Formula & Space group & Functional & Result \\
\hline
C7H5Cl5OTi & P-1 & r²SCAN+rVV10 & O 2p orbital occupancy per atom 4.6; occupied O 2p band centre relative to the VBM -4.57 eV; Cl 3p orbital occupancy per atom 5.3; occupied Cl 3p band centre relative to the VBM -1.99 eV \\
sodium lanthanum bismuth sulfide (Na3LaBi2S6) & C2/m & r2SCAN meta-GGA & La 5d orbital occupancy per atom 1.7; La 4f orbital occupancy per atom 0.2; occupied La 4f band centre relative to the VBM -1.15 eV; Bi 6s orbital occupancy per atom 2.0; occupied Bi 6s band centre relative to the VBM -9.52 eV; Bi 6p orbital occupancy per atom 2.1 \\